DFT results

When Ga$_{3}$In$_{2}$Bi$_{3}$Sb$_{2}$ (gallium indium bismuth antimonide) (C2, #5) is calculated with PBEsol, the heat of formation is 0.00 eV atom⁻¹.
When ordered Sn$_{2}$Te$_{2}$Se$_{0.5}$S$_{0.5}$ (P2/m, #10) is calculated with HSE06 (remark: doubtful: it includes the strain energy of another functional's geometry), the heat of formation is -0.22 eV atom⁻¹.
We ran LDA on CaSnSe$_{2}$ (calcium tin selenide) (R$\bar{3}$m, #166) and found that its heat of formation is -1.22 eV atom⁻¹.
We ran HSE06 on Fr$_{4}$AgBr$_{3}$ (francium silver bromide) (Cmmm, #65) and found that its heat of formation is -1.37 eV atom⁻¹.